DFT results

## La–O–N glass (42.4 at.% La, 45.5 at.% O and 12.1 at.% N)
r²SCAN results
remark: a learned potential made the glass
dielectric constant κ (static): 26.7

## Hf–Y–O glass (23.9 at.% Hf, 11.3 at.% Y and 64.8 at.% O)
r²SCAN results
remark: a learned potential made the glass
dielectric constant κ (static): 18.4

## Si–Ca–Y–O–N glass (27.5 at.% Si, 6.5 at.% Ca, 4.2 at.% Y, 49.4 at.% O and 12.3 at.% N)
r²SCAN results
remark: a learned potential made the glass
dielectric constant κ (static): 8.38

## Hf–Mg–Al–O–N glass (30.4 at.% Hf, 7.8 at.% Mg, 2.9 at.% Al, 30.6 at.% O and 28.3 at.% N)
r²SCAN results
remark: a learned potential made the glass
dielectric constant κ (static): 20.9

## Nb–Zr–Y–Sc–O glass (11.4 at.% Nb, 10 at.% Zr, 6.7 at.% Y, 5.4 at.% Sc and 66.6 at.% O)
r²SCAN results
remark: a learned potential made the glass
dielectric constant κ (static): 22.7

## amorphous La51Al49 oxynitride with 13% N
r²SCAN with HSE06's shift results
remark: a learned potential made the glass
calculated Eg (Tauc): 4.25 eV
refractive index at 633 nm: 1.980

## In–Al–Ga–Sn–O glass (24.5 at.% In, 6.3 at.% Al, 5.9 at.% Ga, 2.8 at.% Sn and 60.6 at.% O)
r²SCAN+rVV10 results
remark: a learned potential made the glass
density ρ: 6.154 g/cm^3
Young's modulus E: 119 GPa
mean cation coordination number: 5.31
average bond length d_avg: 2.073 Å
formation energy E_f: -2.04 eV atom⁻¹

## Hf–Ta–Ti–Nb–O glass (15.4 at.% Hf, 7.8 at.% Ta, 4.4 at.% Ti, 3.8 at.% Nb and 68.6 at.% O)
r²SCAN results
remark: a learned potential made the glass
dielectric constant κ (static): 19.5

## Al–Ba–O glass (33 at.% Al, 8.8 at.% Ba and 58.2 at.% O)
r²SCAN+rVV10 results
remark: a learned potential made the glass
density ρ: 3.641 g/cm^3
Young's modulus E: 88.0 GPa
mean cation coordination number: 4.90
average bond length d_avg: 2.120 Å
formation energy E_f: -3.24 eV atom⁻¹

## non-crystalline Si–Sb–Te (38 at.% Si, 30 at.% Sb and 32 at.% Te)
r²SCAN with HSE06's shift results
remark: a learned potential made the glass
refractive index at 1550 nm: 4.406

## amorphous Ge26Te35Se32S7
r²SCAN results
remark: a learned potential made the glass
dielectric constant κ (static): 16.9

## Si–Ca–O–N glass (30.7 at.% Si, 12.6 at.% Ca, 22.1 at.% O and 34.6 at.% N)
r²SCAN+rVV10 results
remark: a learned potential made the glass
density ρ: 2.910 g/cm^3
Young's modulus E: 139 GPa
mean cation coordination number: 4.65
average bond length d_avg: 2.013 Å
formation energy E_f: -1.94 eV atom⁻¹

## Ta–W–Ba–Ti–O glass (10 at.% Ta, 9.4 at.% W, 5.8 at.% Ba, 5.2 at.% Ti and 69.6 at.% O)
r²SCAN results
remark: a learned potential made the glass
dielectric constant κ (static): 14.3

## Zr–Si–O–N glass (27.8 at.% Zr, 6.9 at.% Si, 56.8 at.% O and 8.5 at.% N)
r²SCAN results
remark: a learned potential made the glass
dielectric constant κ (static): 20.8

## Hf–Si–O glass (29 at.% Hf, 4.3 at.% Si and 66.7 at.% O)
r²SCAN results
remark: a learned potential made the glass
dielectric constant κ (static): 17.3

## SiC₀.₆₁₃ glass (ρ = 2.631 g/cm³)
r²SCAN results
remark: a learned potential made the glass
dielectric constant κ (static): 15.1

## amorphous Co55B29Hf16
r²SCAN results
remark: a learned potential made the glass
density ρ: 9.991 g/cm^3
mean number of nearest neighbours: 11.6
average bond length d_avg: 2.460 Å
formation energy E_f: -0.203 eV atom⁻¹

## amorphous Ta50Al33Ba17 oxide
r²SCAN results
remark: a learned potential made the glass
dielectric constant κ (static): 12.9

## amorphous Al63B17Zr12Si8 oxynitride with 40% N
r²SCAN results
remark: a learned potential made the glass
dielectric constant κ (static): 10.6

## Zr–Al–Sc–O–N glass (26.2 at.% Zr, 6.5 at.% Al, 5.8 at.% Sc, 43.1 at.% O and 18.5 at.% N)
r²SCAN results
remark: a learned potential made the glass
dielectric constant κ (static): 22.7

## Zr–Sr–Ta–O glass (27.1 at.% Zr, 3.4 at.% Sr, 3.4 at.% Ta and 66.1 at.% O)
r²SCAN with HSE06's shift results
remark: a learned potential made the glass
calculated Eg (Tauc): 5.01 eV
refractive index at 633 nm: 2.143

## SiC₅.₂₅ glass (ρ = 2.243 g/cm³)
r²SCAN+rVV10 results
remark: a learned potential made the glass
Young's modulus E: 225 GPa
mean number of nearest neighbours: 3.29
average bond length d_avg: 1.622 Å
formation energy E_f: 0.552 eV atom⁻¹
pressure: -3.0 GPa

## glassy ZrNiW (atomic ratio Zr:Ni:W = 64:29:7)
r²SCAN results
remark: a learned potential made the glass
density ρ: 7.774 g/cm^3
mean number of nearest neighbours: 12.4
average bond length d_avg: 3.001 Å
formation energy E_f: -0.113 eV atom⁻¹

## glassy FeZrB (atomic ratio Fe:Zr:B = 76:9:15)
r²SCAN results
remark: a learned potential made the glass
density ρ: 7.311 g/cm^3
mean number of nearest neighbours: 12.2
average bond length d_avg: 2.563 Å
formation energy E_f: 0.0203 eV atom⁻¹

## SbTeSe glass (atomic ratio Sb:Te:Se = 24:19:57)
a learned potential results
density ρ: 5.215 g/cm^3
atomic density: 31.89 atoms/nm³

## glassy CoSiB (atomic ratio Co:Si:B = 67:9:24)
r²SCAN results
remark: a learned potential made the glass
density ρ: 7.800 g/cm^3
mean number of nearest neighbours: 11.8
average bond length d_avg: 2.375 Å
formation energy E_f: -0.0599 eV atom⁻¹

## Si–Mg–O glass (28.1 at.% Si, 7.9 at.% Mg and 64 at.% O)
r²SCAN with HSE06's shift results
remark: a learned potential made the glass
calculated Eg (Tauc): 6.51 eV
refractive index at 633 nm: 1.490

## Nb–Ge–O glass (22.2 at.% Nb, 7.4 at.% Ge and 70.4 at.% O)
r²SCAN with HSE06's shift results
remark: a learned potential made the glass
calculated Eg (Tauc): 4.34 eV
refractive index at 633 nm: 1.984

## amorphous Al68Hf20Nb12 oxide
r²SCAN+rVV10 results
remark: a learned potential made the glass
density ρ: 5.083 g/cm^3
Young's modulus E: 152 GPa
mean cation coordination number: 5.18
average bond length d_avg: 1.917 Å
formation energy E_f: -3.28 eV atom⁻¹

## amorphous As27Ge18Sb10S36.5Se8.6
HSE results
remark: a learned potential made the glass
calculated energy gap excluding band tails: 2.14 eV

## Si–Mg–P–O glass (22.5 at.% Si, 10.5 at.% Mg, 3.3 at.% P and 63.7 at.% O)
r²SCAN results
remark: a learned potential made the glass
dielectric constant κ (static): 5.38

## In–Si–O glass (31.2 at.% In, 7.3 at.% Si and 61.5 at.% O)
r²SCAN+rVV10 results
remark: a learned potential made the glass
density ρ: 6.094 g/cm^3
Young's modulus E: 95.3 GPa
mean cation coordination number: 5.32
average bond length d_avg: 2.084 Å
formation energy E_f: -2.03 eV atom⁻¹